First-principles data

* CoTe2, 2D sheet, two layers, parallel, Te over Te: LDA density of states within about 0.2 eV of the Fermi level 0.576 states/eV per atom, binding energy of the two layers 0.425 J/m²
* Ge2Sb2S5, 2D sheet, two layers, turned 180°, S over S: r2SCAN+rVV10 binding energy of the two layers 0.178 J/m²
* ordered Cs0.5Rb0.5CuS2 (Amm2, orthorhombic), 3 + 3 superlattice: PET-OMAD-S (machine-learned potential) energy of formation -0.57 eV per atom
* ordered Si0.5Ge0.5S2 (Pbcm, orthorhombic), 2 + 2 superlattice: LDA hole mass (harmonic mean over directions) 1.357 m_e
* AlGaO3 (Cm), 1 + 1 superlattice: PBEsol (remark: doubtful) hole mass (harmonic mean over directions) 2.982 m_e
* PbBi2Te4, sheet, two layers, turned 180°, Te over a deeper Te: r2SCAN+rVV10 (remark: doubtful) electron affinity 4.30 eV
* In2GaAs2Sb (P3m1, trigonal): PET-MAD-S 1.6 (machine-learned potential) volume 28.6 Å³ per atom
* Li2Mg2BiAs (P4mm, tetragonal), 1 + 1 superlattice: r2SCAN+rVV10 density of states within about 0.4 eV of the Fermi level 0.135 states/eV per atom
* InSe, 2D sheet, two layers, parallel, Se over In: r2SCAN+rVV10 ionization potential 5.92 eV
* GdYO3 (P3m1): PBE largest spin moment on one atom 6.879 μB
* Sn2Pb2SSe3 (Pm), 2 + 2 superlattice: rev-vdW-DF2 hole mass (harmonic mean over directions) 0.212 m_e
* VWFe4Al2 (P4/mmm, tetragonal), 1 + 1 superlattice: LDA net moment 0.00 μB per atom
* ordered Ta0.5Nb0.5C (Pmm2, orthorhombic): r2SCAN energy of formation -0.27 eV per atom
* BSb, 2D sheet, two layers, parallel, Sb over B: LDA+SOC (remark: doubtful) electron affinity 4.69 eV
* WSeTe, sheet, two layers, turned 180°, Te over Se: vdW-DF-C09 calculated band gap 0.76 eV
* CrPCl, sheet, two layers, turned 180°, P over Cr: HSE06 largest spin moment on one atom 2.884 μB
* MoSeTe, sheet, two layers, turned 180°, Te over Mo: PBE+D3(BJ) (remark: doubtful) electron affinity 4.70 eV
* Zn2AsBr, 2D sheet, two layers, turned 180°, Br over As: PBE+D3 (remark: doubtful) electron affinity 4.01 eV
* ordered Al0.25In0.25Ga0.5As (P-4m2, tetragonal), 2 + 2 superlattice: optB88-vdW hole mass (harmonic mean over directions) 0.072 m_e
* Li2SrNb2O7 (I4/mmm, tetragonal): SevenNet-l3i5 (machine-learned potential) energy of formation -2.61 eV per atom
* TiNiCo2Si2 (Pmc21, orthorhombic), 1 + 1 superlattice: PET-OMat-S (machine-learned potential) volume 12.2 Å³ per atom
* CsLuSe2 (R-3m, rhombohedral): r2SCAN density 6.165 g/cm³, mean distance to the nearest neighbour 3.030 Å, lattice constant a 4.166 Å, lattice constant c 25.04 Å, mean distance from Se to its 3 nearest neighbours 2.846 Å
* CdCl2, 2D sheet: HSE06@PBE calculated band gap 5.31 eV
* BaSrZr2O6 (P4/mmm): PBE mean electron mass 0.50 electron masses